Compound; Symmetry; Case; Method; Calculated bandgap energy [eV]
(010)-oriented InGa2Al2P5 surface; Cm; 7.8 Å slab; HISS; 2.34
SrCaPd2Ga4Si2; C2; -; r2SCAN+SOC; 0.00